Computed values

RbB2F7 [C2/c, #15]; r²SCAN+rVV10; static relative permittivity 4.0